DFT results

* FePtNi in P3m1, (11-20) surface, 6.6 Å film: PET-OMat-S (machine-learned potential) specific surface energy 2.2 J/m²
* Ta5NbC3N3 in Amm2, (010) surface, 4.5 Å film: r2SCAN specific surface energy 3.5 J/m²